C(111):H diamond, neutral As atom on C's site, 0.88 nm² surface cell / r²SCAN+rVV10 (remark: a carrier lies partly on the slab's underside) / mean length of the As atom's bonds to the host (in the top atomic layer, without that site's H): 1.89 Å